Within HSE06 hybrid DFT, a defect pair of a C atom occupying an O lattice site and a C atom occupying an O lattice site in monoclinic ZrO2 (charge -1, spin 1/2, on the O site with 4 Zr at a mean 2.21 Å and the O site with 3 Zr at a mean 2.09 Å, about C1 symmetry, nucleus: Zr with 5 O at 2.04 to 2.51 Å and 2 C at 2.14 to 2.18 Å, 2.18 Å from the atom with the most spin) (remark: hardly checked against measurements for such a metal; this charge is never the stable one; the orbital term is left out, and may be large; the isotropic part lacks core polarization) is found to have a ⁹¹Zr dipolar hyperfine term T (A∥ = a_iso + 2T) of 0.70 MHz.